First-principles data

Crystal, Symmetry, Method, Remark, Result
Be2Au2Cu3, C2/m, r2SCAN, -, density of states at the Fermi level with spin-orbit coupling 0.24 per eV per atom
YNb2Ga4, I4/mmm, r2SCAN, -, average Bader volume of Y 15.6 Å^3; average Bader volume of Nb 17.0 Å^3; average Bader volume of Ga 19.0 Å^3
PuCl3, R-3, r2SCAN+rVV10, -, calculated band gap 1.0 eV
SnLiAsF6, P3, r2SCAN+rVV10, -, mean atoms-in-molecules (AIM) charge on Li 0.92 e; mean atoms-in-molecules (AIM) charge on Sn 1.61 e; mean atoms-in-molecules (AIM) charge on As 2.07 e; mean atoms-in-molecules (AIM) charge on F -0.77 e
CdTlCsCl6, P312, r2SCAN+rVV10, -, effective mass of electrons 1.50 mₑ
paracostibite CoSbS, -, r2SCAN shifted to the HSE06 gap, -, "n (E ∥ a, λ = 589 nm) 5.25; RI at 589 nm (along b) 5.99; refractive index for 589 nm light polarised parallel to the c-axis 5.54"
NbTiSb, I4/mmm, r2SCAN, -, Fermi-level DOS projected onto Ti 3d orbitals (per eV per Ti atom) 1.11; Fermi-level DOS projected onto Nb 4d orbitals (per eV per Nb atom) 0.48; Fermi-level DOS projected onto Sb 5s orbitals (per eV per Sb atom) 0.010; Fermi-level DOS projected onto Sb 5p orbitals (per eV per Sb atom) 0.11
NbAgBaS4, P2_1/m, r2SCAN+rVV10, -, principal component of the electric field gradient at the niobium site -5.78 ×10²¹ V/m²; asymmetry parameter η of the Nb EFG tensor 0.17; unsigned quadrupole coupling constant (QCC) of Nb 44.7 MHz; highest nuclear quadrupole resonance frequency of niobium 7.44 MHz
CaCu3Fe2Sb2O12, Pn-3, r2SCAN+U, -, asymmetry parameter η of the Fe EFG tensor 0.00; principal component of the electric field gradient at the antimony site -1.27 ×10²¹ V/m²; asymmetry parameter η of the Sb EFG tensor 0.00; unsigned quadrupole coupling constant (QCC) of Sb 16.7 MHz; highest nuclear quadrupole resonance frequency of antimony 5.02 MHz; principal component of the electric field gradient at the oxygen site -8.00 ×10²¹ V/m²
GaNiEr3S7, P6_3, r2SCAN, -, mean atoms-in-molecules (AIM) charge on Er 2.00 e; mean atoms-in-molecules (AIM) charge on Ni 0.81 e; mean atoms-in-molecules (AIM) charge on Ga 1.33 e; mean atoms-in-molecules (AIM) charge on S -1.16 e
HoTbN2, R-3m, r2SCAN, 4f levels left out, calculated band gap 0.4 eV
VNiAs2, Pnma, r2SCAN, -, mean atoms-in-molecules (AIM) charge on V 1.12 e; mean atoms-in-molecules (AIM) charge on Ni 0.04 e; mean atoms-in-molecules (AIM) charge on As -0.58 e